DFT results

formula & symmetry & system & method & Seebeck coefficient at 300 K and a carrier concentration of 1e+18 cm⁻³ [μV/K] & Seebeck coefficient at 300 K and a carrier concentration of 1e+19 cm⁻³ [μV/K] & Seebeck coefficient at 300 K and a carrier concentration of 1e+20 cm⁻³ [μV/K] \\
\hline
BaAl2Te4 & Cccm & electrons & r²SCAN + spin-orbit coupling & -352 & -167 & -50 \\